Simulation summary

DFT-LDA run on Mg and Si co-doped wurtzite Al0.75Sc0.25N (8.33% and 8.33% of cation sites, respectively), stress-free, Al28Sc12Si4Mg4N48 SQS supercell, one configuration, monodomain (remark: not checked against measurements) finished: elastic modulus C11 = 314 GPa, elastic modulus C12 = 152 GPa, elastic modulus C13 = 132 GPa, elastic modulus C33 = 220 GPa, elastic modulus C44 = 100 GPa
RPBE run on pseudomorphic Au on TiN(111) with a full monolayer of O on the next N sites (remark: the same calculation in r2SCAN+rVV10 missed its lab check on wetting; a layer relaxed to another structure in this method; an idealized termination) finished: layer 1 addition energy per atom, relative to the equilibrium bulk metal (negative: wets) = 0.33 eV, differential formation energy per atom of monolayer 2 (reference: unstrained bulk metal) = 0.18 eV, differential formation energy per atom of monolayer 3 (reference: unstrained bulk metal) = 0.06 eV, γ(1 ML/substrate) − γ(bare substrate), with μ_metal = E_bulk = 0.68 J m-2, per-atom atomization energy of the first adsorbed monolayer, to free atoms and the bare substrate = 2.13 eV
RPBE//rev-vdW-DF2 run on the reaction Ta(CH3)3* → Ta(CH3)2* + CH3* on Al-terminated Al3Ta(110) (remark: this method puts whole depositions too far uphill) finished: ΔE_r (each adsorbed species calculated separately) = -0.15 eV
ωB97M-V/SMD//B3LYP-D4 run on first transition state (TS1) of aqueous Si–N bond cleavage by H2O, assisted by H2SO4, in the Si(NH2)2(OH)-NHSiH3 cluster model of silicon nitride, 3 further explicit waters, etchant at 1 mol/L, its parts already together, associative path; at this point: Si-O forms finished: Si–N(leaving group) Wiberg bond index = 0.89, IAO net charge q(Si) of the central atom = 1.82 e, IAO charge q(N) of the leaving atom = -1.18 e, Si-O Wiberg bond order (forming bond) = 0.15
PW6B95-D3(BJ)//ωB97X-D3(BJ) run on pre-reaction adduct of HF with the OSiH2OSiH2 ring en route to HOSiH2OSiH2F in the gas phase, singlet; second reactant: a molecular model of a siloxane ring of two Si; surface modeled: silica (remark: not checked against measurements) finished: relative enthalpy at 298 K (vs. separated reactants) = -29.1 kJ/mol
HSE06 + transition-state theory with a kT/h prefactor run on V_N near the interfaces of Si3N4 on polar-terminated GaN, 0.8 Å into the GaN from interface 2, the N face, (000-1), of GaN against Si3N4, total charge +1, reaction: the N vacancy + H2 → 2 H on its cations (remark: one path at one site in one model; the H2 is bound to the site; not checked against measurements) finished: log10 k_r (s⁻¹, ZPE-corrected, T = 125 °C) = -3.5, log10 k_r (s⁻¹, ZPE-corrected, T = 400 °C) = 3.4
PBEsol (partly with r²SCAN force constants) + T-matrix and Boltzmann transport run on zinc-blende GaAs (space group F-43m), Li on Ga's site, charge -2, no free-carrier scattering, 1e20 defects/cm³ (remark: the same calculation in r2SCAN missed its lab check on dopants that give free carriers; the defect's scattering is probably a little low; the change in the bonds probably reaches beyond the atoms calculated; from a small supercell, whose images affect the defect strongly) finished: average phonon-defect scattering rate at 0.5 THz = 0.093 ns⁻¹, average phonon-defect scattering rate at 1 THz = 2.2 ns⁻¹, average phonon-defect scattering rate at 1.5 THz = 31 ns⁻¹, average phonon-defect scattering rate at 2 THz = 63 ns⁻¹, average phonon-defect scattering rate at 3 THz = 46 ns⁻¹, average phonon-defect scattering rate at 4 THz = 69 ns⁻¹
transition-state theory on ωB97M-V//PBE0-D3(BJ) run on gas-phase reaction SnH3(NHtBu) → SnH3(NH2) + Me2C=CH2 (remark: not checked against measurements) finished: log10 k∞ (s⁻¹) at 200 °C = -17.1, log10 k∞ (s⁻¹) at 300 °C = -11.8, log10 k∞ (s⁻¹) at 400 °C = -8.0
rev-vdW-DF2//r²SCAN+rVV10 run on solid YF3 (space group Pnma), etch reaction YF3(s) + 3 Hacac(g) → Y(acac)3(g) + 3 HF(g) (remark: only r2SCAN+rVV10 has a lab check's verdict) finished: ΔE_rxn per atom removed (overall reaction) = 3.00 eV
detailed balance with unit sticking on RPBE//rev-vdW-DF2 run on WOBr2 on W(110) (remark: the same calculation in rev-vdW-DF2 missed its lab check on binding energies; some starts fell apart, so it may be short-lived) finished: base-10 logarithm of the desorption rate constant in s⁻¹ at 200 °C = -18.2, base-10 logarithm of the desorption rate constant in s⁻¹ at 300 °C = -11.8, base-10 logarithm of the desorption rate constant in s⁻¹ at 400 °C = -7.3
ωB97M-V//ωB97X-D3(BJ) run on gas-phase dissociation Si(CF3)⁺ (rearranged) → Si⁺ + CF3 (remark: not checked against measurements) finished: energy change on dissociation at 0 K = 4.45 eV
r²SCAN+rVV10//rev-vdW-DF2 run on the reaction SiI3N(C(CH3)(NCH(CH3)2))(CH(CH3)2)* → SiI2N(C(CH3)(NCH(CH3)2))(CH(CH3)2)* + I* on Si-terminated CoSi2(111) (remark: the same calculation in rev-vdW-DF2 missed its lab check; a lower, chelated state may have been missed) finished: forward activation barrier from the adsorbed reactant = 0.30 eV